LuGdS3 (No. 63)
functional: r2SCAN+rVV10
net moment: 1.40 μB per atom

VMnF5 (No. 15)
functional: DFT-PBE
density: 3.50 g/cm³
energy above competing phases: 24 meV/atom
cohesive energy: 4.77 eV/atom

Ta4NiSe3 (No. 26)
functional: r2SCAN+rVV10
volume: 19.7 Å³ per atom

Fe2K3Cl9 (No. 5)
functional: r2SCAN+U+rVV10
density: 2.64 g/cm³

SnPdLu (No. 189)
functional: DFT-r2SCAN
net moment: 0.00 μB per atom

PbCdMg4 (No. 38)
functional: DFT-r2SCAN
energy of formation: -0.05 eV per atom

SnMg2F6 (No. 162)
functional: DFT-HSE06
energy of formation: -3.17 eV per atom

cubic antiperovskite BiCa3N
functional: DFT-HSE06
calculated band gap: 1.05 eV